A Cl atom (in BCl2; bonded to B, and to W of the surface) of the adsorbed product of the step BCl3 → BCl2* + Cl* on bare W(110) (coverage 0.88 per nm²) was studied in r2SCAN+rVV10 (remark: the product may have lower forms), where its length of the Cl–B bond equals 1.86 Å, its chlorine–tungsten bond distance to the surface equals 2.68 Å and its z coordinate relative to the highest non-hydrogen atom of the slab without adsorbate equals 2.7 Å.

Within r2SCAN+rVV10, a Cl atom (bonded to B) of intact adsorbed BCl3 on pristine β-Si3N4(10-10) (surface concentration Γ = 0.76 nm⁻²) (remark: at best metastable, as a reacted form is lower; a bond of the surface opens) is found to have a length of the Cl–B bond of 1.72 Å and a z coordinate relative to the highest non-hydrogen atom of the slab without adsorbate of 2.8 Å.

Within r2SCAN+rVV10, a Cl atom (bonded to B, and to Co of the surface; one of 3 alike) of intact adsorbed BCl3 on adsorbate-free Co(0001) (surface concentration Γ = 1.19 nm⁻²) (remark: at best metastable, as a reacted form is lower) is found to have a length of the Cl–B bond of 1.90 Å, a chlorine–cobalt bond distance to the surface of 2.39 Å and a z coordinate relative to the highest non-hydrogen atom of the slab without adsorbate of 2.5 Å.